Task: estimate the ωB97X-D3(BJ) result for the transition state of the gas-phase reaction RuCp2 + Si(OH)(OSiH3)3 → RuCp(OH) + Si(OSiH3)3(cyclo[CHCHCHCHCH]) (singlet path, step 1 of 2; second reactant: a molecular model of a lone silanol; surface modeled: silica) (remark: another of the model's groups binds in the highest saddle, which may lie too low).
Answer: d(Si–C) for the bond formed by the reaction 2.19 Å and Mayer bond order for the silicon–carbon bond established in the course of the reaction 0.53

Q: What does LAK on r²SCAN geometries give for a Ga atom (bonded to 4 O; 3.42 Å from the defect) at interstitial H (charge -1; as H on metal; nearest metals Zn at 1.6 Å, Zn at 1.8 Å, Ga at 3.2 Å, Ga at 3.4 Å and Zn at 3.5 Å) in amorphous Ga-Zn oxide (Ga:Zn = 1:2) (remark: such values missed their lab check; a learned potential made the glass; usually not the lowest form at this charge; includes a lasting rearrangement of the glass)?
A: The ⁷¹Ga quadrupolar coupling constant C_Q is 9.3 MHz.